First-principles data

[optB88-vdW] rhombohedral CoIrLa6Pt2 in R3, neutral point defect Pt_i, 30-atom host supercell: density of states N(E) averaged over approximately EF ± 0.4 eV = 0.775 states/eV per atom
[SCAN+rVV10] monoclinic ordered In0.125Ga0.875As0.375Sb0.625 in Pm, point defect S_Sb (site 5 of 5), 1 out of 10: calculated energy gap between occupied and unoccupied states = 0.000 eV
[AM05] tetragonal AlCaCu2S4 in I-42m, point defect Ge_Al, 1 out of 4 (remark: doubtful: it includes the strain energy of another functional's geometry): substitution energy = 1.5 eV
[r2SCANh] tetragonal BrC2N2NiRb in I4/mmm: calculated widest DOS gap near the Fermi level EF = 2.931 eV, calculated energy gap between occupied and unoccupied states = 2.931 eV, maximum local spin moment = 1.643 μ_B
[PBEsol] Ce3FeAlS7 in P63: a = 9.612 angstrom, c-axis lattice parameter = 6.001 angstrom
[PBEsol] orthorhombic Al5As3GaP3 in Pmm2, neutral point defect V_As (site 1 of 3), 24-atom host supercell: average outward movement of the atoms coordinating the defect site = -0.183 angstrom, maximum host-atom displacement Δr_max = 0.772 angstrom
[LDA] monoclinic Ba2O8Zr3(110) slab in C2/m, 17.2 Å slab: VBM depth below vacuum = 5.4 eV
[r²SCAN] Ti4GaN2 in Cmcm: density of states N(E) averaged over approximately EF ± 0.4 eV = 0.451 states/eV per atom